| Formula | Symmetry | System | Method | Remark | Result |
|---|---|---|---|---|---|
| InGaZnO4 | P2/m | S on O's site, Ga and Zn ordered in rows, charge +1, spin 1/2, on the O site with 2 Ga and 2 Zn at a mean 2.03 Å, about Cs symmetry, nucleus: Zn with 4 O at 1.91 to 2.02 Å and 1 S at 2.46 Å, 2.46 Å from the atom with the most spin | HSE | this charge is never the stable one | quadrupole coupling constant of ⁶⁷Zn -7.49 MHz; η 0.06; Voronoi spin population of the atom 0.040 electrons; spin-up minus spin-down s occupation in the atom's PAW sphere -0.008 electrons; net p-electron spin within the atom's projector augmented-wave sphere -0.007 electrons; d-projected spin magnetization within the atom's PAW sphere 0.047 electrons |
| amorphous SiO₂ surface carrying 4.1 × 10¹⁴ OH/cm² | - | band of the symmetric Si-O stretch of OH bonded to Si (mixed with the Si-O stretch of OH bonded to Si; motion of the slab's own bonds; one mode per cell), supercell cross-section 1.5 nm² | GGA-PBEsol | not checked against measurements; one small patch, and a learned potential made the glass | integrated IR absorption intensity per cell, polarised along the surface normal 12 km/mol |
| polar o-phase of Hf₀.₅Zr₀.₅O₂ (Pca2₁) | - | (111) film, equibiaxial strain +2%, one SQS realization (Hf₁₆Zr₁₆O₆₄), lowest unconstrained path found for polarization switching in 32 f.u. | HSE06 on r²SCAN+rVV10 geometries | the saddle is unconfirmed | calculated energy band gap (at the transition state) 5.8 eV |
| an adlayer of atomic Ru on Ru(0001) | - | 1.02 nm² cell | r²SCAN+rVV10//rev-vdW-DF2 | not checked against measurements | E_form per adsorbate (mean, 1.0 nm⁻², μ_Ru = bulk Ru) 1.37 eV; E_form per adsorbate (mean, 15.7 nm⁻², μ_Ru = bulk Ru) 0.01 eV |
| CuCl₂ (001) | - | top Cu atom (originally bonded to 4 Cl) carrying 1 NH3, 1.67 nm^2 surface supercell | r²SCAN+rVV10 | a lower magnetic state may exist | q_Bader(Cu) 1.03 e; total ligand charge by Bader partitioning 0.20 e; Δz(Cu), outward positive 1.45 Å; shortest copper–surface bond length 2.29 Å; residual coordination number of the Cu atom to the surface 4 |
| gaseous HfCpBr⁺ | - | doublet, cation of: bromo(cyclopentadienyl)hafnium | ωB97X-D3(BJ) | - | stockholder (Hirshfeld) charge on Hf 0.85 e; cyclopentadienyl Hirshfeld charge q(Cp) 0.21 e; stockholder (Hirshfeld) charge on Br -0.06 e; net Hirshfeld spin population at the Hf site 0.86; Hirshfeld spin density on the cyclopentadienyl ligand 0.13; net Hirshfeld spin population at the Br site 0.01 |
| C | Fd-3m | N on C's site next to Si on C's site, in its lowest form at each charge | DD-r²SCAN | - | ε(−/0) − Ev 4.42 eV; shift per unit pressure of the (0/-1) defect level measured from the valence band edge, ET − EV 2 meV/GPa; linear pressure coefficient of E_CBM − ε(0/-1) 4 meV/GPa |
| unimolecular gas-phase decomposition of TeO₂(OH)₂ to TeO₂(OH) + OH | - | - | r²SCAN-D4//ωB97X-D3(BJ) | not checked against measurements | bond cleavage energy at 0 K 2.61 eV |
| Nb | Im-3m | dissolved Ru | RPBE on r²SCAN geometries | the same calculation in r2SCAN missed its lab check | equilibrium Ea for interstitial diffusion, from the ground-state site 3.49 eV |
| β-Si3N4 | P63/m | interstitial N, net spin 1 μB at charge 0 and 0 μB at charge -1, in a metastable form at charge -1 | r²SCAN | from an extrapolated curve; such barriers missed their lab check, and real ones can be far lower | classical thermal barrier for hole capture from the 1D configuration-coordinate model, starting charge state -1 0.46 eV |
| OH-terminated α-Al₂O₃(0001) with a bridging-OH coverage of 15.3 per nm² | - | reaction O-H* + SiHCl3 → O-SiHCl2* + HCl (first ligand exchange), periodic surface cell, 1.37 nm² | ωB97M-V//r²SCAN+rVV10 | r2SCAN+rVV10 missed its lab check on barriers | energy barrier measured from the adsorbed state 0.54 eV; apparent barrier referenced to separated reactants 0.04 eV; energetic span of the reaction path, desorption included (largest rise from any state to a later one) 0.54 eV |
| a free-standing (111) film of 5 cation layers cut from polar orthorhombic (Pca21) HfO2 | - | polar axis c, with 1 × (NH2⁻ added on the positive face and H⁺ added on the negative face) per 45 Å² cell | r²SCAN+rVV10 | not checked against measurements; sensitive to the arrangement of H; the k-mesh can miss a band edge | ionization energy at the positive polar face 6.10 eV; ionization potential (IP) of the negative polar face 5.95 eV; Eea (positively polarised face) 1.74 eV; electron affinity E_vac − EC on the side with negative bound polarization charge 1.59 eV; calculated energy band gap (counting any surface states) 4.4 eV |
| isolated neutral Mg–Al diatomic system | - | lowest-energy electronic solution found, vs. two non-interacting atoms | scalar-relativistic MP2 | not checked against measurements | pair potential V(r) at r = 0.8 Å 100.3 eV; pair potential V(r) at r = 0.9 Å 63.86 eV; pair potential V(r) at r = 1 Å 42.82 eV; pair potential V(r) at r = 1.1 Å 30.12 eV; pair potential V(r) at r = 1.2 Å 22.01 eV; pair potential V(r) at r = 1.3 Å 16.49 eV |
| the reaction CH3C(CH3)N* → CH3C(CH2)N* + H* on Si-terminated hexagonal MoSi2(10-11) | - | - | optB88-vdW//rev-vdW-DF2 | the same calculation in rev-vdW-DF2 missed its lab check | energy barrier for the surface reaction from the adsorbed initial state 1.20 eV |
| Rh(CH₂CHCH₂)₃(ads) → Rh(CH₂CHCH₂)₂(ads) + CH₂CHCH₂(ads) on H-covered Rh(111), initial H coverage 5.1 atoms nm⁻² | - | cell cross-section 1.57 nm^2 | optB88-vdW//rev-vdW-DF2 | the same calculation in rev-vdW-DF2 missed its lab check on clean surfaces' barriers; only an estimate, as no saddle converged | energy barrier for the surface reaction from the adsorbed initial state 0.33 eV |
| cubic rocksalt (B1) GaN with magnesium and zirconium substituting 16.7% and 16.7% of the cations, respectively | - | σ = 0, single SQS configuration, Ga₃₂Mg₈Zr₈N₄₈ | r²SCAN+rVV10 | the same calculation in HSE06 missed its lab check | calculated energy band gap (counting any defect levels) 2.4 eV |
| interface model of monoclinic ZrO₂(001) on a-SiO₂ | - | mean line of the regular Zr atoms inside the monoclinic ZrO2 in a stack | r²SCAN ΔSCF on HSE06 geometries | one small model of the interface | difference of the Zr 3d binding energy from that of gaseous ZrF4 (the solid's counted from the valence band maximum of monoclinic ZrO2, and the gas's from the vacuum level) -11.21 eV |
| Cu grain-boundary self-diffusion along the Σ9(114)[11̄0] symmetric tilt boundary of fcc Cu | - | - | GGA-PBEsol | the same calculation in r2SCAN missed its lab check | V_Cu formation energy 0.97 eV; Cu self-interstitial atom formation energy 1.82 eV |
| CoSi₂ | Fm3̄m, no. 225 | free-standing [110] NW (diameter 1.32 nm), 41 atoms/cell, cell formula Co₁₄Si₂₇ | RPBE on rescaled r²SCAN geometries | not checked against measurements | energy per atom relative to the bulk crystal at 0 K (excess atoms referenced to Co metal) 0.381 eV/atom; E_excess/A_nominal at 0 K (surplus atoms vs. metallic Co) 1.57 J/m² |
| Cu2SnTe3 | Imm2 | r2SCAN structure, axes a < c < b | r²SCAN+SOC | without dispersion, so weakly bound layers or chains may lie too far apart; its Fermi surface is small, so slight doping could change this greatly; it has a gap, or nearly one, in some functional, so may be no metal | ρλ along the a axis at constant λ 171 ×10⁻¹⁶ Ω m²; resistivity–mean free path product for transport along b, constant-λ approximation 314 ×10⁻¹⁶ Ω m²; c-axis ρ₀λ figure of merit in the constant-mean-free-path approximation 232 ×10⁻¹⁶ Ω m²; resistivity × mean free path (constant MFP, based on direction-averaged conductivity) 225 ×10⁻¹⁶ Ω m² |
| gas-phase reaction Zr(vinyl)Cl3 → ZrCl3 + vinyl | - | - | a collision-limit estimate on CCSD(T)//PBE0-D3(BJ) | not checked against measurements | upper-limit estimate of log10(k∞ / s⁻¹) at T = 200 °C -17.8; upper-limit estimate of log10(k∞ / s⁻¹) at T = 300 °C -11.5; upper-limit estimate of log10(k∞ / s⁻¹) at T = 400 °C -7.1 |
| second intermediate in the aqueous cleavage of the Si-O bond of SiH(OSiH3)2-OSiH3 (a cluster model of hydrogen silsesquioxane) by water | - | 3 further explicit waters, in pure water, associative path; at this point: adduct | ωB97M-V/SMD//B3LYP-D4 | - | Si-O WBO (bond to leaving group) 0.49; net atomic charge of the silicon centre from intrinsic atomic orbitals 1.62 e; IAO partial charge of the leaving oxygen atom -0.98 e |
| 1:1 reaction of aqueous [MoO₄]²⁻ with dissolved H₃PO₄ yielding [MoO₂(PO₄)(OH)(H₂O)]²⁻ | - | ligand, in any protonation state: phosphate | r²SCAN-D4/SMD//B3LYP-D4 with 12 explicit outer waters | not checked against measurements, and ωB97M-V/SMD's mean absolute error on binding constants is 1.8 log units | logarithmic equilibrium constant log K at 25 °C -2.5 |
| vacant Si site near the SiO₂/4H-SiC interface, SiO₂ on both polar faces | - | 4H-SiC(0001) Si face against SiO₂, interface 1, 5.8 Å into the 4H-SiC, 4 C nearest neighbours | HSE | one site in one model; a metastable level; the defect moves or rebonds away from this site; this method missed its lab check | Fermi level above the 4H-SiC VBM at which charge states 0 and -1 have equal formation energy 2.47 eV; thermodynamic charge-transition level ε(0/-1) below the conduction-band minimum of 4H-SiC 0.67 eV; (0/-1) charge transition level above the a-SiO₂ VBM 4.56 eV; CTL (0/-1) depth below the a-SiO₂ CBM 2.92 eV |